First-principles data

| compound | system | functional | remark | intrinsic atomic orbital charge on Co [e] | intrinsic atomic orbital charge on the 1-hydroxyethane-1,1-diphosphonate ligand [e] | mean intrinsic atomic orbital charge per water ligand [e] | intrinsic atomic orbital charge on the most positive H [e] | spin population on Co |
|---|---|---|---|---|---|---|---|---|
| [Co(C2H5O7P2)(H2O)3] in aqueous solution | octahedral, quintet, ligand bound by 1 alcohol O and 2 phosphoryl O, protonated at phosphoryl O ×2; ligand, in any protonation state: 1-hydroxyethane-1,1-diphosphonate | ωB97M-V/SMD//B3LYP-D4 with no outer waters | a ligand is largely a radical, so the oxidation state is only formal | 1.43 | -1.70 | 0.09 | 0.440 | 2.80 |